Task: estimate the RPBE result for a single N adatom on Mo(110) (remark: the same calculation in r2SCAN+rVV10 missed its lab check on barriers).
Answer: hopping diffusion barrier in the easiest direction 0.679 eV